Calculated properties

Calculations on one impact of a neutral 15 eV Ar atom on Si(100)-(2×1), with one F on each dimer atom (incident along the normal, aimed at a point 0.1 Å from the highest atom, which is F, on a line that passes 0.11 Å from F 1.5 Å above the top and 0.60 Å from Si at the top, slab at 0 K, at the moment of the greatest force on the projectile) with r2SCAN (remark: not checked against measurements; one trajectory, not a mean) yield a relative potential energy (reference: substrate at rest, projectile far from the surface) of 6.58 eV.